DFT results

Q: What does rev-vdW-DF2 give for the band of the O-H stretch of hydrogen-bonded OH bonded to Si (the 3rd highest in wavenumber of 3 such; one mode per cell) at the reacting site after the step O-H* + SiMe3(NC4H8) → O-SiMe2(NC4H8)* + CH4 on a-SiO2 terminated by OH at an areal density of 4.1 nm⁻² (A_cell = 1.5 nm²) (remark: such values missed their lab check in r2SCAN+rVV10; one small patch, and a learned potential made the glass; the product may have lower forms)?
A: The wave number (harmonic) is 1984 cm^-1.